Computed values

TiSnBa2O6 in P4/mmm, tetragonal, -1% biaxial strain in the (001) plane; PBE; electron effective mass m*: 0.29 m_e
TiHfPb2O6 in P4mm, tetragonal; PBEsol; volume: 13.3 Å³ per atom
MoNbN2 in Pmm2, orthorhombic; PET-OMat-S (machine-learned potential); volume: 10.6 Å³ per atom
GaN in P63/mmc, hexagonal; rVV10; lowest ω_opt(Γ) (< 0 if imaginary): 33.41 cm⁻¹
AlGa6Sb7 in Imm2, orthorhombic, -0.5% biaxial strain in the (001) plane; LDA (remark: doubtful: the gap is so narrow that the bands may be crossed or inverted); calculated electronic band gap: 0.07 eV
ordered ZrSi0.5Ge0.5 in Pmn21, orthorhombic, -1% biaxial strain in the (001) plane; PBEsol; calculated electronic band gap: 0.00 eV
PtIrMn6N2 in P4/mmm, tetragonal; PBE (remark: doubtful); ΔHf: -0.33 eV atom⁻¹
SnCsI2Br in P4/mmm, tetragonal, +2.4% biaxial strain in the (001) plane; MACE-MPA-0+D3(BJ) (machine-learned potential) (remark: without LO-TO splitting); ω_max(Γ): 52 cm⁻¹
VTaN2 in P-6m2, hexagonal, P-6m2 order with 33% unlike pairs; r2SCAN; ΔHf: -1.08 eV atom⁻¹
Ga4In3Sb2As5 in R3m, rhombohedral; PET-OMAD-S (machine-learned potential); lowest ω_opt(Γ) (< 0 if imaginary): 23.75 cm⁻¹
berndtite (SnS2) in P-3m1, trigonal, +1.6% biaxial strain in the (0001) plane, other dimensions held; PBE+D3(BJ); mean nearest-neighbour (NN) spacing: 2.600 Å; d_min(S–first shell): 2.600 Å; maximum first-shell S–neighbour separation r_max: 2.600 Å
Al2Ga3N2As3 in R3m, rhombohedral; HSE06; calculated electronic band gap: 0.00 eV
Ga4TeSe2S in P3m1; PET-MAD-S 1.6+D3(BJ) (machine-learned potential); lowest ω_opt(Γ) (< 0 if imaginary): 20.25 cm⁻¹
GaAuSSe in Cm, monoclinic; LDA (remark: doubtful: it includes the strain energy of another functional's geometry); ΔHf: -0.12 eV atom⁻¹
Ti2Ba3O7 in Fmm2, orthorhombic; AM05; ΔHf: -3.18 eV atom⁻¹
SnBaN3 in Pm-3m, cubic, at 3 GPa; PBE; volume: 15.4 Å³ per atom